First-principles data

compound	space group	case	functional	remark	result
PdPtB	Fdd2	-	vdW-DF-cx	-	mean density of states in a window of roughly ±0.4 eV centred on EF 0.269 states/eV per atom
GePbC2	P3m1	at 1 GPa	rev-vdW-DF2	-	mean density of states in a window of roughly ±0.4 eV centred on EF 0.128 states/eV per atom
ordered Ta1.5Nb1.5In	I4mm	-	PBEsol	-	bulk modulus B 163 GPa
CuPt2AgAl4	Pmmm	-	LDA	doubtful: it includes the strain energy of another functional's geometry	E_f -0.6 eV per atom
delta-dinickel silicide	-	-2.25% biaxial strain in the (100) plane, other dimensions held	mBEEF	-	mean density of states in a window of roughly ±0.4 eV centred on EF 0.362 states/eV per atom
Cu3Bi3Te5Se	Cm	-	HSE06	doubtful: the cells may differ in a second way, such as a distortion that only some of them made, so their differences needn't come from the stated change	calculated band gap 0.8 eV
Zn2Ge2PAs3	P1	+2% uniaxial strain along [100]	CHGNet 0.3.0 (machine-learned potential)	-	volume 23 Å³/atom
Mg6MnAs2	P-62m	-	HSE06	-	net spin moment 0.5 μB/atom
ordered Ta0.2Nb0.8Ru	P2/m	+2.4% uniaxial strain along [001], other dimensions held	revTPSS	-	mean density of states in a window of roughly ±0.2 eV centred on EF 0.678 states/eV per atom
Ba2AsBr	R-3m	-	PBEsol+D3(BJ)	-	shear modulus (VRH average) 19.22 GPa; E_VRH 49.09 GPa; C11 67.23 GPa; C12 21.44 GPa; C13 28.98 GPa
Rh5Ni2	I4/mmm	at 2 GPa	PBEsol	-	relative volume change -0.742 %
Al2Ge2Te7	C2/m	-	PET-OMat-S (machine-learned potential)	without LO-TO splitting	maximum zone-center phonon frequency (no LO-TO splitting) 265 1/cm
Ag2SnP2	P-3m1	-	PET-MAD-S 1.6 (machine-learned potential)	without LO-TO splitting	maximum zone-center phonon frequency (no LO-TO splitting) 236 1/cm
D022 NbNi3	-	-	PBEsol+DMFT	-	largest local d moment surviving at long times in the paramagnet 0.100 μ_B; maximum instantaneous local moment of a d shell 1.742 μ_B; QP mass enhancement 1.255
VCo4Ga3	I4/mmm	-	PBEsol	-	mean density of states in a window of roughly ±0.4 eV centred on EF 0.644 states/eV per atom; degree of spin polarisation around EF 30.63 %; largest local magnetic moment (spin contribution) 0.594 μ_B
AuCdAlTe3	Cm	-	LDA	doubtful: it includes the strain energy of another functional's geometry	E_f -0.3 eV per atom